Calculated properties

Crystal & Case & Method & Remark & a$_{iso}$(¹¹B) [MHz] & b(¹¹B) (A∥ = a + 2b) [MHz] \\
\hline
hexagonal boron nitride & nitrogen–boron complex (N$_{\mathrm{B}}$–B$_{\mathrm{N}}$), at the measured lattice, charge +1, spin 1/2, about Cs symmetry, nucleus: B with 3 N at 1.39 to 1.55 Å, 2.45 Å from the atom with the most spin & r2SCAN on HSE06 geometries & in a test radical the isotropic part was over 25% off the all-electron value & -10.6 & -1.19 \\